Computed values

crystal, space group, case, method, remark, result
BN, P-6m2, "sheet, 1 layer", HSE06, -, IP 6.59 eV
ordered Sn0.5Si0.25Ge0.25O2, No. 82, -, PBE+D3, doubtful: it includes the strain energy of another functional's geometry, E_form -1.76 eV atom⁻¹
ordered Cd0.25Mg0.75Se0.25Te0.5S0.25, No. 25, -, PBE, -, calculated electronic band gap 1.51 eV
MnCoAlSi, No. 216, "Bi atom occupying a Si lattice site, 1/8 substitution", PBEsol, -, lattice constant a 5.666 Å; average nearest-neighbor distance at the 8-coordinate dopant site 2.536 Å; ΔV_atom/V_atom 3.619 %